First-principles data

At the r2SCAN level, Ti2TaVN6 [Ibca] (no spin) shows a volumetric mass density of 6.48 g cm⁻³ and an E$_{coh}$ per atom of 6.31 eV atom⁻¹.
At the r2SCAN level, Cu$_2$ZnSiO$_4$ [I$\bar{4}$2m] shows a volumetric mass density of 5.31 g cm⁻³, a decomposition energy (negative if stable) of 170 meV/atom and an E$_{coh}$ per atom of 4.74 eV atom⁻¹.
According to r²SCAN+rVV10, Bi$_4$O$_5$S [P$\bar{1}$] has a volumetric mass density of 8.60 g cm⁻³, a decomposition energy (negative if stable) of 59 meV/atom and an E$_{coh}$ per atom of 3.92 eV atom⁻¹.
According to r²SCAN+rVV10, Ru$_2$SO$_6$ [P$\bar{1}$] has a volumetric mass density of 5.05 g cm⁻³, a decomposition energy (negative if stable) of 72 meV/atom, an E$_{coh}$ per atom of 4.88 eV atom⁻¹ and a DOS(E$_F$) of 0.21 per eV per atom.
According to r2SCAN, Li$_2$Sc$_3$Ti$_2$Ga$_3$H$_8$ [P4/mmm] has a volumetric mass density of 3.99 g cm⁻³, an E$_{coh}$ per atom of 3.45 eV atom⁻¹ and a DOS(E$_F$) of 0.305 per eV per atom.
According to r2SCAN, Y$_2$RuO$_5$ (yttrium ruthenium oxide) [C2/m] has a volumetric mass density of 5.64 g cm⁻³, a decomposition energy (negative if stable) of 29 meV/atom and an E$_{coh}$ per atom of 6.47 eV atom⁻¹.
According to r2SCAN, CaNi3Se4 [Imm2] has a volumetric mass density of 5.92 g cm⁻³, a decomposition energy (negative if stable) of 45 meV/atom, an E$_{coh}$ per atom of 4.07 eV atom⁻¹ and a DOS(E$_F$) of 0.06 per eV per atom.
At the r2SCAN level, Na$_4$SrLa$_3$Ta$_2$V$_6$O$_{24}$ [R32] shows a volumetric mass density of 5.97 g cm⁻³, a decomposition energy (negative if stable) of 39 meV/atom, an E$_{coh}$ per atom of 6.20 eV atom⁻¹ and a DOS(E$_F$) of 0.21 per eV per atom.
According to r2SCAN, vanadium sesquioxide [Fddd] has a volumetric mass density of 4.83 g cm⁻³, a decomposition energy (negative if stable) of 71 meV/atom and an E$_{coh}$ per atom of 6.16 eV atom⁻¹. Experimentally, V2O3 (R-3c) has a cohesive energy of 6.21 eV per atom (heats of formation). Experimentally, V2O3 (corundum, R-3c) has a density of 4.87 g/cm³ (given as specific gravity).
According to r2SCAN, CuBe$_4$N$_3$ (copper beryllium nitride) [R$\bar{3}$m] has a volumetric mass density of 3.82 g cm⁻³, a decomposition energy (negative if stable) of 101 meV/atom and an E$_{coh}$ per atom of 5.10 eV atom⁻¹.
According to PBEsol, CsCl-type TiBe has a volumetric mass density of 3.85 g cm⁻³, a decomposition energy (negative if stable) of -1 meV/atom and a DOS(E$_F$) of 0.22 per eV per atom.
At the r2SCAN level, lithium iron nitride [Ibam] shows a volumetric mass density of 3.16 g cm⁻³ and an E$_{coh}$ per atom of 3.73 eV atom⁻¹.
According to r2SCAN, Rb$_2$K$_2$ZrPo$_4$ [Pbcn] has a volumetric mass density of 4.57 g cm⁻³, a decomposition energy (negative if stable) of 1 meV/atom and an E$_{coh}$ per atom of 3.00 eV atom⁻¹.
According to r2SCAN, VNiSi2 [I4/mmm] has a volumetric mass density of 5.80 g cm⁻³, a decomposition energy (negative if stable) of 301 meV/atom, an E$_{coh}$ per atom of 4.89 eV atom⁻¹ and a DOS(E$_F$) of 0.71 per eV per atom.
According to r²SCAN+rVV10, Fe$_2$SiO$_3$Se [Ima2] has a volumetric mass density of 3.87 g cm⁻³, a decomposition energy (negative if stable) of 276 meV/atom, an E$_{coh}$ per atom of 5.26 eV atom⁻¹ and a DOS(E$_F$) of 0.07 per eV per atom.
At the r2SCAN level, CaMgFeTe$_3$ (calcium magnesium iron telluride) [P2$_1$/m] shows a volumetric mass density of 4.52 g cm⁻³, a decomposition energy (negative if stable) of 93 meV/atom, an E$_{coh}$ per atom of 3.49 eV atom⁻¹ and a DOS(E$_F$) of 0.16 per eV per atom.
According to r2SCAN, barium oxide [Amm2] has a volumetric mass density of 4.26 g cm⁻³ and an E$_{coh}$ per atom of 4.85 eV atom⁻¹. Experiment gives BaO (Fm-3m) a cohesive energy of 5.12 eV per atom (atomization enthalpy at 298 K, from measured heats, thermochemical cycle). Experiment gives BaO (halite type, Fm-3m) a density of 6.02 g/cm³.
At the r2SCAN level, aluminum sulfide [I$\bar{4}$2d] shows a volumetric mass density of 1.05 g cm⁻³ and an E$_{coh}$ per atom of 4.37 eV atom⁻¹. In experiments on Al2S3 (P61), the cohesive energy is 4.59 eV per atom (heats of formation). In experiments on Al2S3 (wurtzite, P63mc), the density is 2.55 g/cm³.
At the r2SCAN level, Co$_4$B$_2$H [I$\bar{4}$2m] shows a volumetric mass density of 7.97 g cm⁻³, a decomposition energy (negative if stable) of 109 meV/atom, an E$_{coh}$ per atom of 4.86 eV atom⁻¹ and a DOS(E$_F$) of 0.43 per eV per atom.
According to r2SCAN, Ho$_2$Fe$_2$Ge$_2$C [C2/m] has a volumetric mass density of 8.71 g cm⁻³, a decomposition energy (negative if stable) of -38 meV/atom and a DOS(E$_F$) of 0.28 per eV per atom.
According to r²SCAN+rVV10, Al$_2$TeS$_5$ [P1] has a volumetric mass density of 2.92 g cm⁻³, a decomposition energy (negative if stable) of 55 meV/atom and an E$_{coh}$ per atom of 3.90 eV atom⁻¹.
At the r2SCAN level, Hf$_4$PtSi$_5$ (hafnium platinum silicide) [C2/m] shows a volumetric mass density of 10.53 g cm⁻³, a decomposition energy (negative if stable) of 110 meV/atom, an E$_{coh}$ per atom of 6.20 eV atom⁻¹ and a DOS(E$_F$) of 0.37 per eV per atom.
At the r2SCAN level, ScPtZn2 [Fm-3m] shows a volumetric mass density of 10.10 g cm⁻³, a decomposition energy (negative if stable) of 53 meV/atom, an E$_{coh}$ per atom of 3.89 eV atom⁻¹ and a DOS(E$_F$) of 0.32 per eV per atom.
According to r²SCAN+rVV10, Sn$_2$Nb$_2$O$_5$ (tin niobium oxide) [P2$_1$/c] has a volumetric mass density of 5.89 g cm⁻³, a decomposition energy (negative if stable) of 90 meV/atom, an E$_{coh}$ per atom of 6.05 eV atom⁻¹ and a DOS(E$_F$) of 0.24 per eV per atom.
According to r2SCAN, NiSi$_3$ (nickel silicide) [R$\bar{3}$m] has a volumetric mass density of 3.98 g cm⁻³, a decomposition energy (negative if stable) of 11 meV/atom, an E$_{coh}$ per atom of 4.92 eV atom⁻¹ and a DOS(E$_F$) of 0.19 per eV per atom.
According to r2SCAN, Ba$_4$TiNb$_3$O$_{12}$ (barium titanium niobium oxide) [Im$\bar{3}$m] has a volumetric mass density of 6.55 g cm⁻³, a decomposition energy (negative if stable) of 2 meV/atom, an E$_{coh}$ per atom of 6.51 eV atom⁻¹ and a DOS(E$_F$) of 0.25 per eV per atom.
At the r2SCAN level, TiGe$_5$ (titanium germanide) [P6$_3$/mmc] shows a volumetric mass density of 5.99 g cm⁻³, a decomposition energy (negative if stable) of 332 meV/atom, an E$_{coh}$ per atom of 3.90 eV atom⁻¹ and a DOS(E$_F$) of 0.53 per eV per atom.
At the r2SCAN level, BaFeTe$_3$ (barium iron telluride) [Aea2] shows a volumetric mass density of 5.71 g cm⁻³, a decomposition energy (negative if stable) of 71 meV/atom and an E$_{coh}$ per atom of 3.54 eV atom⁻¹.
At the r2SCAN level, ScVGe (scandium vanadium germanide) [I4/mmm] shows a volumetric mass density of 5.26 g cm⁻³, an E$_{coh}$ per atom of 4.90 eV atom⁻¹ and a DOS(E$_F$) of 0.455 per eV per atom.
According to r2SCAN, ZrMoO$_4$ (zirconium molybdenum oxide) [P2$_1$/c] has a volumetric mass density of 6.01 g cm⁻³, a decomposition energy (negative if stable) of 34 meV/atom, an E$_{coh}$ per atom of 6.67 eV atom⁻¹ and a DOS(E$_F$) of 0.08 per eV per atom.
At the r2SCAN level, scandium aluminate perovskite [Pnma] shows a volumetric mass density of 4.16 g cm⁻³, a decomposition energy (negative if stable) of 150 meV/atom and an E$_{coh}$ per atom of 6.66 eV atom⁻¹. Experiment gives ScAlO3 (Pnma) a density of 4.28 g/cm³ (perovskite).
At the r2SCAN level, Mn$_4$Ir$_2$Si (manganese iridium silicide) [Pmmm] shows a volumetric mass density of 10.37 g cm⁻³, a decomposition energy (negative if stable) of 147 meV/atom, an E$_{coh}$ per atom of 4.91 eV atom⁻¹ and a DOS(E$_F$) of 0.30 per eV per atom.